Computed values

Q: What does r2SCAN with HSE06 band edges give for F$_{O}$ in Mg$_2$Ti$_3$O$_8$ (space group P6$_3$mc) (site 6c at 0.16 0.84 0.27) (remark: further charges may be stable)?
A: The (+/0) level relative to the valence band maximum is 3.56 eV and the (+/0) level's depth below the conduction band minimum is 0.83 eV.

Task: estimate the DD-RSH-CAM result for Va$_{Ba}$ in podlesnoite (BaCa$_2$(CO$_3$)$_2$F$_2$).
Answer: (0/-) level relative to the valence band maximum 2.21 eV, (0/-) level's depth below the conduction band minimum 7.72 eV, (-/2-) level relative to the valence band maximum 2.93 eV and (-/2-) level's depth below the conduction band minimum 7.01 eV

Q: What does DD-RSH-CAM give for Va$_{F}$ in Cs$_2$BeF$_4$ (space group P2$_1$/c) (site 4e at 0.03 0.66 0.42)?
A: The (+/0) level relative to the valence band maximum is 10.24 eV, the (+/0) level's depth below the conduction band minimum is 2.44 eV, the (0/-) level relative to the valence band maximum is 11.55 eV and the (0/-) level's depth below the conduction band minimum is 1.13 eV.

Q: What does HSE06 give for N$_{O}$ in Bi$_{14}$O$_{16}$(SeO$_4$)$_5$ (space group C2) (site 4c at 0.19 0.76 0.95)?
A: The (+/0) level relative to the valence band maximum is 1.05 eV, the (+/0) level's depth below the conduction band minimum is 2.81 eV, the (0/-) level relative to the valence band maximum is 1.12 eV and the (0/-) level's depth below the conduction band minimum is 2.74 eV.

Task: estimate the r2SCAN with HSE06 band edges result for Al$_{Mg}$ in Mg$_6$TiO$_8$ (space group Fm$\bar{3}$m).
Answer: (+/0) level relative to the valence band maximum 4.66 eV and (+/0) level's depth below the conduction band minimum 0.81 eV

Q: What does r2SCAN with HSE06 band edges give for Cl on O's site in Mg2B2O5 (space group P-1) (site 2i at 0.27 0.72 0.51)?
A: The (+/-) level relative to the valence band maximum is 4.69 eV and the (+/-) level's depth below the conduction band minimum is 2.48 eV.

Task: estimate the HSE06 result for Va$_{Li}$ in LiAl(NH$_2$)$_4$ (space group P2$_1$/c) (remark: further charges may be stable).
Answer: (0/-) level relative to the valence band maximum 1.34 eV and (0/-) level's depth below the conduction band minimum 3.66 eV

Task: estimate the HSE06 result for Ta on Na's site in NaBa3TaO6 (space group R-3c).
Answer: (4+/3+) level relative to the valence band maximum 3.25 eV, (4+/3+) level's depth below the conduction band minimum 1.67 eV, (3+/2+) level relative to the valence band maximum 3.59 eV, (3+/2+) level's depth below the conduction band minimum 1.33 eV, (2+/+) level relative to the valence band maximum 3.83 eV and (2+/+) level's depth below the conduction band minimum 1.10 eV

Task: estimate the r2SCAN with HSE06 band edges result for Zn$_{i}$ in α-ZnSO$_4$ (remark: further charges may be stable; By its imaginary polar vibration the perfect crystal would distort at 0 K, and these numbers are for the undistorted form).
Answer: (2+/0) level relative to the valence band maximum 4.99 eV and (2+/0) level's depth below the conduction band minimum 1.24 eV

Q: What does DD-RSH-CAM give for Va$_{O}$ in MgCdO$_2$ (space group R$\bar{3}$m) (remark: further charges may be stable)?
A: The (2+/+) level relative to the valence band maximum is 2.76 eV, the (2+/+) level's depth below the conduction band minimum is 1.27 eV, the (+/0) level relative to the valence band maximum is 3.02 eV and the (+/0) level's depth below the conduction band minimum is 1.01 eV.

Q: What does HSE06 give for the F$_{O}$–Va$_{O}$ complex in MgO (remark: at or just beyond a band edge in HSE06)?
A: The (+/0) level relative to the valence band maximum is 6.58 eV and the (+/0) level's depth below the conduction band minimum is -0.04 eV.

Q: What does HSE06 give for H$_{i}$ in InS (space group R3m)?
A: The (+/-) level relative to the valence band maximum is 1.27 eV and the (+/-) level's depth below the conduction band minimum is 0.39 eV.

Q: What does r2SCAN+rVV10 with HSE06 band edges give for Se vacancy in chalcopyrite AgInSe2 (space group I-42d)?
A: The (2+/0) level relative to the valence band maximum is 0.17 eV and the (2+/0) level's depth below the conduction band minimum is 0.76 eV.

Q: What does DD-RSH-CAM give for B$_{C}$ in ScAlCO (space group P6$_3$mc)?
A: The (+/0) level relative to the valence band maximum is 0.46 eV, the (+/0) level's depth below the conduction band minimum is 2.03 eV, the (0/-) level relative to the valence band maximum is 1.03 eV and the (0/-) level's depth below the conduction band minimum is 1.46 eV.

Q: What does HSE06 give for N$_{O}$ in LiNb$_3$O$_8$ (space group Cmcm) (site 4c at 0 0.79 0.25)?
A: The (+/0) level relative to the valence band maximum is 1.00 eV, the (+/0) level's depth below the conduction band minimum is 3.15 eV, the (0/-) level relative to the valence band maximum is 1.46 eV and the (0/-) level's depth below the conduction band minimum is 2.69 eV.

Task: estimate the HSE06 result for S on Al's site in Mg2Al2S5 (space group P-3m1).
Answer: (2-/3-) level relative to the valence band maximum 1.99 eV and (2-/3-) level's depth below the conduction band minimum 0.95 eV